DFT results

(101)-oriented alpha-cristobalite SiO$_{2}$ with a silanol number of 4.9 OH/nm2 (all single silanols), reaction O-Zr(NMe2)2(OH)* + H2O → O-Zr(NMe2)(OH)2* + HNMe2 (co-reactant's ligand exchange; following O-H* + Zr(NMe2)4 → O-Zr(NMe2)3* + HNMe2 and then O-Zr(NMe2)3* + H2O → O-Zr(NMe2)2(OH)* + HNMe2; the grafted Zr is bonded to one O and one OH of the surface), simulation cell of area 1.63 nm² by r2SCAN+rVV10 => saddle-point distance R(H···N) of the bond formed in the reaction 1.41 angstrom, saddle-point distance R(Zr···O) of the bond formed in the reaction 2.28 angstrom, saddle-point distance R(O···H) of the bond broken in the reaction 1.13 angstrom, saddle-point distance R(Zr···N) of the bond broken in the reaction 2.33 angstrom, imaginary wavenumber of the transition state (lower limit) 636 1/cm
β-phase Si$_{3}$N$_{4}$(0001) at coverages of 6.0 NH$_{2}$ nm⁻² and 6.0 NH nm⁻², reaction N-Ti(NMe2)3* + N2H4 → N-Ti(NMe2)2(NHNH2)* + HNMe2 (co-reactant's ligand exchange; following N-H* + Ti(NMe2)4 → N-Ti(NMe2)3* + HNMe2; the grafted Ti is bonded to one NH of the surface), simulation cell of area 1.50 nm² by r2SCAN+rVV10 => saddle-point distance R(H···N) of the bond formed in the reaction 1.26 angstrom, saddle-point distance R(Ti···N) of the bond formed in the reaction 2.22 angstrom, saddle-point distance R(N···H) of the bond broken in the reaction 1.32 angstrom, saddle-point distance R(Ti···N) of the bond broken in the reaction 2.19 angstrom, imaginary wavenumber of the transition state (lower limit) 1110 1/cm